Calculated properties

Compound & Space group & Case & Method & Remark & Result \\
\hline
α-cristobalite SiO$_{2}$(101) with 4.9 preadsorbed F and 3.7 subsequently adsorbed HF per square nanometer & - & removal of one surface atom as SiF4(g), in-plane supercell area: 1.63 nm2 & rev-vdW-DF2//r2SCAN+rVV10 & not checked against measurements; a rebuilt layer, which a real surface needn't reach; an upper bound & removal energy at the easiest site found, with any ligands taken from the surface 2.01 eV \\
isolated neutral V–Pb diatomic system & - & lowest-energy state found, with respect to the isolated atoms & scalar-relativistic CCSD(T) & not checked against measurements; lacks spin-orbit coupling, which matters here & E$_{int}$ at R = 1 Å 190.8 eV; E$_{int}$ at R = 1.1 Å 127.6 eV; E$_{int}$ at R = 1.2 Å 86.12 eV; E$_{int}$ at R = 1.3 Å 57.53 eV; E$_{int}$ at R = 1.4 Å 38.12 eV; E$_{int}$ at R = 1.5 Å 25.19 eV \\
amorphous InGaZnO4 of low density (5.24 g/cm³) & - & Ga atom (bonded to 5 O; 3.67 Å from the defect) at interstitial H (charge -1; as a hydroxyl; nearest metals In at 2.6 Å, Zn at 2.6 Å, Ga at 3.0 Å, Ga at 3.0 Å and Ga at 3.1 Å) & HSE06 on r2SCAN geometries & such values missed their lab check; a learned potential made the glass; metals trap two of the electrons, and in HSE06 such forms are almost never as stable as charge +1 & ⁷¹Ga QCC (C_Q) 19.1 MHz \\
β-silicon nitride & #176 & Ag$_{\mathrm{Si}}$ defect, total magnetic moment 2 μB for q = -1 and 1 μB for q = -2 & DD-r2SCAN & such values missed their lab check & Franck–Condon relaxation energy in charge state -1 after a vertical transition from charge state -2 0.60 eV; Huang–Rhys factor on the q = -1 potential energy surface, starting from the q = -2 structure 11; 1D effective phonon energy ħΩ, charge -1, -1/-2 CCD 40 meV; Franck–Condon relaxation energy in charge state -2 after a vertical transition from charge state -1 0.63 eV; Huang–Rhys factor on the q = -2 potential energy surface, starting from the q = -1 structure 12; 1D effective phonon energy ħΩ, charge -2, -1/-2 CCD 42 meV \\
baddeleyite-type hafnium oxide & - & Ru$_{\mathrm{i}}$ defect, charge -1, spin 1/2, about C1 symmetry, nucleus: O with 1 Ru at 2.11 Å and 4 Hf at 2.13 to 2.35 Å, 2.11 Å from the atom with the most spin & r2SCAN on HSE06 geometries & this charge is never the stable one & ¹⁷O quadrupole coupling constant -2.57 MHz; Voronoi spin population of the atom 0.003 electrons \\
removal of SH from gaseous In(SH)$_{2}$ to leave In(SH) & - & - & PBE0-D3(BJ)//ωB97X-D3(BJ) & not checked against measurements & bond dissociation energy at 0 K 1.47 eV \\
bare CoSi2(111), ending in a Si-Co-Si trilayer & - & surface Co atom (bonded to 7 Si, and to Si of the adsorbate; 0.5 Å below the adsorbate-free surface's top heavy atom) beside reacted SiH3(NEt2) (split into C4H12NSi (on Co and Si) and H (on Co and Si)), coverage 0.91 per nm² & r2SCAN ΔSCF on r2SCAN+rVV10 geometries & its lab check passed, but had no case like this; its calibration, in a metal, may not carry over; other products may be lower & cobalt 2p3/2 electron binding energy below the Fermi level after calibration against a single experimental peak 778.76 eV \\
Mo(C$_{6}$H$_{6}$)(NH$_{2}$)* → Mo(NH$_{2}$)* + C$_{6}$H$_{6}$* on the Mo/N-terminated β-Mo$_{2}$N(001) surface & - & - & optB88-vdW//rev-vdW-DF2 & this method puts whole depositions too far uphill & surface reaction energy ΔE, each adsorbate in its own cell -0.33 eV \\
alpha-Al2O3 & R-3c & N on O's site, charge 0, spin 1/2, about C2 symmetry, nucleus: Al with 5 O at 1.86 to 2.00 Å and 1 N at 1.89 Å, 1.89 Å from the atom with the most spin, mean of 2 alike & PBEsol on HSE06 geometries & the isotropic part lacks core polarization & isotropic hyperfine parameter a for ²⁷Al -18.6 MHz; axial hyperfine coupling constant b of ²⁷Al with A∥ = a + 2b 1.50 MHz \\
calcium- and titanium-codoped wurtzite AlN, with 8.33% and 8.33% of cation sites occupied, respectively & - & (0001) film, +3% biaxial strain, one Al$_{40}$Ca$_{4}$Ti$_{4}$N$_{48}$ SQS & DFT (r2SCAN) & not checked against measurements & clamped static relative permittivity perpendicular to the c axis 9.70; static dielectric constant along c at fixed strain 12.28 \\
isolated ZrO$_{2}$(111) slab of 5 cation planes built from the cubic P$\bar{4}$3m phase & - & at -6% biaxial strain, bare, held to its symmetry & r2SCAN+rVV10 & not checked against measurements; keeps its phase only while its symmetry is held & ECN of cation layer 1 from the P+ surface 6.5; ECN of cation layer 2 from the P+ surface 7.1; ECN of cation layer 3 from the P+ surface 7.0; ECN of cation layer 4 from the P+ surface 7.0; ECN of cation layer 5 from the P+ surface 6.7 \\
coincidence interface of Al(111) with Al2-terminated α-Al2O3(0001) & - & 3:1 supercell match, relative rotation 30°, with the strain (2.8% and 2.8%) applied to Al$_{2}$O$_{3}$ & r2SCAN+rVV10 & not checked against measurements; an idealized interface; the interface's composition is only metastable & work of cleaving inside the Al, leaving its interfacial layer attached 1.97 J m-2 \\
amorphous In-Ga-Zn oxide (In:Ga:Zn = 1:3:2) & - & O atom (neighbours Ga at 1.92 Å (which has 4 O), Ga at 1.99 Å (4 O), Ga at 2.07 Å (5 O), Zn at 2.16 Å (4 O)), defect-free, quenched sample 5 & LAK ΔSCF on r2SCAN geometries & not checked against measurements; a learned potential made the glass & oxygen 1s core-level binding energy minus its mean value in the film without defects 0.69 eV \\
tetragonal tungsten disilicide & #139 & - & hybrid DFT (HSE06) & not checked against measurements & A$_{FS}$ (sum of spin-up and spin-down) 5.43 Å⁻²; v$_{F}$ (Fermi-surface average) 8.70 ×10⁵ m/s; N(E$_{F}$) 0.0524 states/(eV atom) \\
bare (0001) face of ruthenium & - & inhibitor layer of isopropanol (bound by iPrOH → C3H7O* + ½ H2), 1.57 nm² periodic slab model & optB88-vdW//r2SCAN+rVV10 & r2SCAN+rVV10 missed its lab check on layers' densities and losses & ΔE per molecule added, θ = 0 → 0.6 nm⁻² -1.18 eV; ΔE per molecule added, θ = 0.6 → 1.3 nm⁻² -1.16 eV; ΔE per molecule added, θ = 1.3 → 1.9 nm⁻² -1.10 eV; ΔE per molecule added, θ = 1.9 → 2.5 nm⁻² -1.14 eV; ΔE per molecule added, θ = 2.5 → 3.2 nm⁻² -0.98 eV; ΔE per molecule added, θ = 3.2 → 3.8 nm⁻² -0.81 eV \\
F_i defect in amorphous In-Zn oxide, cation ratio In:Zn = 1:5 & - & charge state -1, fluoride ion, F–Zn bond lengths 1.95, 2.04 and 2.10 Å & DFT (r2SCAN) & a learned potential made the glass & highest defect-mode frequency in the harmonic, fixed-host approximation 431 cm⁻¹; net Bader charge of that fluorine atom -0.80 e \\